{"formula": "adsorbate-free W(110) surface", "case": "ordered monolayer of the carboxylic acid C7HF5O2 (R-COOH → RCOO* + ½ H2, R = pentafluorophenyl), 1-molecule cell, 2.83 molecules/nm²", "xc": "r2SCAN+rVV10 on rev-vdW-DF2 geometries", "remark": "not checked against measurements", "work function of the uncoated surface [eV]": 5.03}
{"formula": "4-layer WS₂ slab with the stacking sequence AbA CaC BcB CbC", "case": "sites labeled bottom to top, uppercase for anions and lowercase for cations", "xc": "optB86b-vdW", "remark": "not checked against measurements; this method probably binds layers somewhat too strongly", "interlayer binding energy (per interface) [meV/Å²]": 25.16}
{"formula": "amorphous 4:2:3 indium-gallium-zinc oxide", "case": "Ga atom (bonded to 5 O; 3.75 Å from the defect) at an O vacancy with one H 3.5 Å away (charge -1; as H on metal; the missing O was bonded to 3 In and 1 Zn; the metals nearest to the vacant site are In at 1.9 Å, In at 2.2 Å, In at 2.2 Å, In at 2.4 Å and Zn at 2.9 Å)", "xc": "HSE06 on r2SCAN geometries", "remark": "such values missed their lab check; a learned potential made the glass; it may ionize in a larger cell; metals trap two of the electrons, and in HSE06 such forms are almost never as stable as charge +1", "quadrupole coupling C_Q of ⁷¹Ga [MHz]": 22.7}
{"formula": "reaction HI* → H* + I* on Ir(111) precovered with 1.9 (MeCp) per nm²", "case": "periodic surface cell of 1.61 square nanometres", "xc": "harmonic transition-state theory on rev-vdW-DF2", "remark": "this method missed its lab check on clean surfaces' barriers; any barrier to entering the layer is left out; the saddle is mainly another motion than the bond's breaking", "log10 of the reaction probability per collision from the gas (300 °C, if the layer doesn't block it)": -0.2}
{"formula": "H-terminated Ge(111) with one H per top-layer Ge atom", "case": "etch step (*Ge)3Ge(NH2) + HCl(g) → (*Ge)2GeCl(NH2) + *GeH (HCl breaking the Ge-Ge back bond), in-plane supercell area: 1.25 nm2", "xc": "RPBE//r2SCAN+rVV10", "remark": "not checked against measurements", "reaction energy (from the separated reactants to the product) [eV]": 0.89}
{"formula": "bare rhodium (111) substrate", "case": "band of the Mo-Cl stretch of Cl bonded to Mo (one mode per cell) at the reacting site after the step MoO2Cl2 → MoO2Cl* + Cl*, slab model with a cell area of 1.0 nm²", "xc": "GGA-PBEsol", "remark": "not checked against measurements; the product may have lower forms", "infrared intensity (per cell, field normal to the surface) [km/mol]": 37}
{"formula": "silicon (100) surface in the 2×1 reconstruction with one chlorine atom bonded to each dimer atom", "case": "C atom (in C4H11O3P; bonded to 2 H, C and P) of reacted BuPO3H2 (bonded to the surface, from which Cl came loose), surface concentration Γ = 0.42 nm⁻²", "xc": "PBEsol ΔSCF on r2SCAN+rVV10 geometries", "remark": "its lab check passed, but had no case like this; other products may be lower", "core-level C 1s binding energy (from the vacuum level of the adsorbate-free surface, calibrated to one measured line) [eV]": 291.12}
{"formula": "low-density amorphous InGaZnO₄ (4.75 g/cm³)", "case": "O atom (bonded to 2 In and 2 Zn; 2.73 Å from the defect) at an O vacancy holding two H (charge 0; as two H on metals; the missing O was bonded to 1 In and 3 Zn; nearest metals Zn at 1.8 Å, In at 1.9 Å, Zn at 2.0 Å, Zn at 3.2 Å and Zn at 3.2 Å)", "xc": "r²SCAN", "remark": "not checked against measurements; a learned potential made the glass; includes a lasting rearrangement of the glass; with the core hole its sign may differ", "initial-state O 1s binding-energy shift (relative to its element's mean in the defect-free film) [eV]": 0.05, "initial-state O 1s binding-energy shift (relative to the same atom without the defect) [eV]": 0.20}
{"formula": "α-Al2O3", "sg": "R-3c", "case": "C on O's site next to Zn on Al's site, in its lowest form at each charge", "xc": "DD-r2SCAN", "remark": "the supercell may bias an open shell's anisotropy; not checked against measurements", "slope of the formation energy with tensile biaxial strain in the (001) plane (charge +2, Fermi level at the valence band top) [meV/%]": -167, "slope of the formation energy with tensile strain under uniaxial stress along [100] (charge +2, Fermi level at the valence band top, minimum over orientations) [meV/%]": -152, "slope of the formation energy with tensile strain under uniaxial stress along [100] (charge +2, Fermi level at the valence band top, maximum over orientations) [meV/%]": 30}
{"formula": "amorphous oxide of Ga and Zn in the atomic ratio 1:2", "case": "Ga atom (with a share of the trapped electrons; neighbours O at 1.83, 1.89 and 1.90 Å; nearest metal Zn at 2.58 Å; 1.59 Å from the defect) at an O vacancy (charge 0; the missing O was bonded to 1 Ga and 2 Zn; nearest metals Zn at 1.3 Å, Ga at 1.6 Å, Zn at 1.7 Å, Zn at 3.4 Å and Ga at 3.5 Å)", "xc": "HSE06 ΔSCF on r2SCAN geometries", "remark": "not checked against measurements; a learned potential made the glass", "core-level Ga 2p binding-energy shift (relative to its element's mean in the defect-free film) [eV]": -0.52}
{"formula": "gas-phase dissociative ionization e⁻ + MnCp(CO)2(PH3) → Mn(CO)2(PH3)⁺ + Cp + 2 e⁻", "xc": "B2GP-PLYP-D3(BJ)//ωB97X-D3(BJ)", "remark": "not checked against measurements; the double hybrid and the other functionals disagree", "thermochemical threshold energy at 0 K [eV]": 11.96}
{"formula": "parallel bilayer of CdBr2 midway between AbC AbC and AbC BcA stacking", "case": "sites labeled bottom to top, uppercase for anions and lowercase for cations", "xc": "LDA", "remark": "not checked against measurements", "energy relative to AbC AbC stacking [meV per unit cell]": 13.69, "interlayer spacing between the facing atomic planes [Å]": 3.161}